Simulation summary

With DFT (r2SCAN), we obtain for Ti6RhIr (Cmmm) a volume-normalised absorption cross-section of a small spherical particle in water over 400–700 nm of 14 μm²/μm³ and a volume-normalised absorption cross-section of a small spherical particle in water over 700–1350 nm of 3.7 μm²/μm³. With r²SCAN+rVV10, we obtain for La4SiBiSe2 (P2/m) a volume-normalised absorption cross-section of a small spherical particle in water over 400–700 nm of 13 μm²/μm³ and a volume-normalised absorption cross-section of a small spherical particle in water over 700–1350 nm of 6.4 μm²/μm³. Calculations on PbMo6Se8 (R-3) with DFT (r2SCAN) yield a volume-normalised absorption cross-section of a small spherical particle in water over 400–700 nm of 7.2 μm²/μm³ and a volume-normalised absorption cross-section of a small spherical particle in water over 700–1350 nm of 2.0 μm²/μm³. Calculations on La3Ni2In4 (C2/m) with DFT (r2SCAN) yield a volume-normalised absorption cross-section of a small spherical particle in water over 400–700 nm of 16 μm²/μm³ and a volume-normalised absorption cross-section of a small spherical particle in water over 700–1350 nm of 5.2 μm²/μm³. Calculations on Ag6ZnAl (P-6m2) with DFT (r2SCAN) yield a volume-normalised absorption cross-section of a small spherical particle in water over 400–700 nm of 26 μm²/μm³ and a volume-normalised absorption cross-section of a small spherical particle in water over 700–1350 nm of 1.2 μm²/μm³. Calculations on MgZn4Al2 (I4/mmm) with DFT (r2SCAN) yield a volume-normalised absorption cross-section of a small spherical particle in water over 400–700 nm of 5.1 μm²/μm³ and a volume-normalised absorption cross-section of a small spherical particle in water over 700–1350 nm of 1.7 μm²/μm³. With DFT (r2SCAN), we obtain for Rh3Pt (C2/m) a volume-normalised absorption cross-section of a small spherical particle in water over 400–700 nm of 6.7 μm²/μm³ and a volume-normalised absorption cross-section of a small spherical particle in water over 700–1350 nm of 1.4 μm²/μm³. With DFT (r2SCAN), we obtain for Sc2PSe (R-3m) a volume-normalised absorption cross-section of a small spherical particle in water over 400–700 nm of 12 μm²/μm³ and a volume-normalised absorption cross-section of a small spherical particle in water over 700–1350 nm of 15 μm²/μm³. With DFT (r2SCAN), we obtain for ScPd2Bi (Fm-3m) a volume-normalised absorption cross-section of a small spherical particle in water over 400–700 nm of 17 μm²/μm³ and a volume-normalised absorption cross-section of a small spherical particle in water over 700–1350 nm of 4.0 μm²/μm³. With DFT (r2SCAN), we obtain for ScZr3Ru4 (Pmmm) a volume-normalised absorption cross-section of a small spherical particle in water over 400–700 nm of 10 μm²/μm³ and a volume-normalised absorption cross-section of a small spherical particle in water over 700–1350 nm of 4.7 μm²/μm³. Calculations on Zr4InC2Bi (P-6m2) with DFT (r2SCAN) yield a volume-normalised absorption cross-section of a small spherical particle in water over 400–700 nm of 17 μm²/μm³ and a volume-normalised absorption cross-section of a small spherical particle in water over 700–1350 nm of 5.5 μm²/μm³. Calculations on Tl2Ag2F7 (Cmmm) with DFT (r2SCAN) yield a volume-normalised absorption cross-section of a small spherical particle in water over 400–700 nm of 8.7 μm²/μm³ and a volume-normalised absorption cross-section of a small spherical particle in water over 700–1350 nm of 23 μm²/μm³.